First-principles data

(0001)-oriented hexagonal NbSi2 surface, slab: large
functional: r²SCAN
adsorption energy of H by r2SCAN: -0.38 eV

Hf2SnSi [Pmma], (001) surface, slab: large
functional: r²SCAN
adsorption energy of H by r2SCAN: 0.31 eV

TaW2Si6 [C222, no. 21], slab: large
functional: r²SCAN
remark: −0.53 eV on another face
adsorption energy of H by r2SCAN: -0.29 eV

(001)-oriented Ir6ZnAl5 surface [Immm, no. 71]
functional: r²SCAN
adsorption energy of H by r2SCAN: -0.69 eV
adsorption energy of OH by r2SCAN: -0.44 eV
adsorption energy of H less that of OH by r2SCAN: -0.26 eV